DFT results

Formula; Case; Method; Remark; Cross section at the 1st of 3 maxima in the O K-edge NEXAFS spectrum [Mb]; Oxygen K-edge photoabsorption cross section at peak 2 of 3 [Mb]; Photoabsorption cross-section σ at the 3rd of 3 O K-edge peaks [Mb]
a-InGaZnO4 at a low density of 5.53 g/cm³; O atom (neighbours Ga at 1.90 Å (which has 5 O), In at 2.25 Å (6 O), In at 2.25 Å (6 O), In at 2.32 Å (5 O)), quenched structure 1, no defects, broadening of 1 eV, energy axis shifted so the ZnO peak matches experiment; r2SCAN with half a core hole; "not checked against measurements; a learned potential made the glass"; 1.01; 0.88; 0.59